With ωB97M(2) with measured sublimation enthalpies, we obtain for deposition of solid Ru from gaseous RuCl4 and SiH4 by RuCl4 + 2 SiH4 → Ru + 2 SiCl2 + 4 H2, with all other species gaseous (remark: the same calculation in ωB97M-V missed its lab check) a reaction enthalpy at 298 K of -2.68 eV.
Calculations on the reaction Ir(EtCp)(chd)(g) + 35/2 H2(g) → Ir(s) + 13 CH4(g) (chd: 1,3-cyclohexadiene) with CCSD(T) with measured sublimation enthalpies yield a reaction enthalpy at 298 K of -12.06 eV.
Calculations on the reaction MoBr4(g) + 4/3 SiH3CH3(g) → Mo(s) + 4/3 SiBr3CH3(g) + 2 H2(g) with CCSD(T) with measured sublimation enthalpies yield a reaction enthalpy at 298 K of -3.48 eV.
With ωB97M-V with measured sublimation enthalpies, we obtain for the reaction Rh(CH2CHCHCH2)Cp(g) + 9 NH3(g) → Rh(s) + 9 HCN(g) + 29/2 H2(g) (remark: this method missed its lab check) a reaction enthalpy at 298 K of 14.77 eV.